{"compound": "tetragonal Pd2AuIn", "space_group": "P4/mmm", "method": "HSE06 hybrid DFT", "remark": "without LO-TO splitting", "highest zone-center phonon frequency [cm-1]": 179}
{"compound": "Au4CuGaAs", "space_group": "P4/mmm", "method": "DFT (PBEsol)", "remark": "without LO-TO splitting", "highest zone-center phonon frequency [cm-1]": 176}
{"compound": "tetragonal Rb2LiTcO4", "space_group": "I-4", "method": "r2SCAN+D3(BJ)", "remark": "without LO-TO splitting", "highest zone-center phonon frequency [cm-1]": 815}
{"compound": "orthorhombic TaRuNiCu", "space_group": "Pmmm", "system": "-2.4% biaxial strain in the (001) plane, other dimensions held", "method": "PET-OMat-S (machine-learned potential)", "remark": "without LO-TO splitting", "highest zone-center phonon frequency [cm-1]": 274}
{"compound": "SrNiF6", "space_group": "R-3m", "system": "at 8 GPa", "method": "r2SCAN meta-GGA", "remark": "without LO-TO splitting", "highest zone-center phonon frequency [cm-1]": 674}
{"compound": "monoclinic Rb4RuO4", "space_group": "C2/m", "system": "+1.12% shear strain between [100] and [010]", "method": "DFT (PBEsol)", "remark": "without LO-TO splitting", "highest zone-center phonon frequency [cm-1]": 687}
{"compound": "AuSnSb", "space_group": "P3m1", "system": "at 3 GPa", "method": "HSE06 hybrid DFT", "remark": "without LO-TO splitting", "highest zone-center phonon frequency [cm-1]": 138}
{"compound": "rock-salt scandium monoselenide", "method": "DFT-LDA", "remark": "without LO-TO splitting", "highest zone-center phonon frequency [cm-1]": 258}
{"compound": "hexagonal Y3CuZrS7", "space_group": "P63mc", "method": "PET-MAD-S 1.6 (machine-learned potential)", "remark": "without LO-TO splitting", "highest zone-center phonon frequency [cm-1]": 396}
{"compound": "tetragonal HfTa2NbC4", "space_group": "P4/mmm", "method": "SevenNet-l3i5 (machine-learned potential)", "remark": "without LO-TO splitting", "highest zone-center phonon frequency [cm-1]": 657}
{"compound": "orthorhombic Re3Ag", "space_group": "Cmmm", "method": "DFT-LDA", "remark": "without LO-TO splitting", "highest zone-center phonon frequency [cm-1]": 189}
{"compound": "rhombohedral Y3Ge2", "space_group": "R-3m", "method": "BEEF-vdW", "remark": "without LO-TO splitting", "highest zone-center phonon frequency [cm-1]": 193}
{"compound": "ScCu2In", "space_group": "Fm-3m", "system": "on the lattice of GdCu2In", "method": "HSE06 hybrid DFT", "remark": "without LO-TO splitting", "highest zone-center phonon frequency [cm-1]": 181}
{"compound": "tetragonal Ca2La4Sn2CN", "space_group": "I4/mmm", "method": "r2SCAN meta-GGA", "remark": "without LO-TO splitting", "highest zone-center phonon frequency [cm-1]": 403}
{"compound": "rhombohedral V2IrC", "space_group": "R3m", "system": "+1% uniaxial strain along [11-20], other dimensions held", "method": "r2SCAN meta-GGA", "remark": "without LO-TO splitting", "highest zone-center phonon frequency [cm-1]": 730}
{"compound": "Pt3SeS5", "space_group": "R3", "method": "r2SCAN+D3(BJ)", "remark": "without LO-TO splitting", "highest zone-center phonon frequency [cm-1]": 357}